First-principles data

Q: What does r2SCAN+rVV10 give for an N atom (in C9H17N2Zr; bonded to 2 C and Zr) of reacted ZrCp(NMe2)3 (split into C9H17N2Zr (on Si and Ti) and C2H6N (on Ti)) on clean C54-TiSi2(001) slab (adsorption density 0.64 nm⁻²) (remark: the thin slab distorts; the surface is metastable, as it has a lower form; other products may be lower)?
A: The shortest bond length N-C is 1.45 Å, the longest bond length N-C is 1.46 Å, the bond length N-Zr is 2.15 Å and the height above the adsorbate-free surface's top heavy atom is 3.5 Å.